First-principles data

With DFT-r2SCAN, we obtain for Ga2ZnSc (Cmcm) a CIELAB lightness L* of 79, an a* of 1, a CIE b* of -1 and a CIE 1976 a,b chroma of 2.